crystal, symmetry, system, functional, lowest optical phonon at the zone centre (negative if imaginary) [cm⁻¹]
In2Ga2S3Se, Cm, "+3% biaxial strain in the (100) plane, other dimensions held", SevenNet-0+D3(BJ) (machine-learned potential), 31.35
chalcopyrite AgGaTe2, -, +3.6% shear strain between [100] and [001], DFT-HSE06, 33.08
ordered Nb0.4Ta0.6, C2/m, -, DFT-HSE06, 66.11
MoPt2Au, P4/mmm, on the lattice of MoPt2Cu, HSE12s, 103.5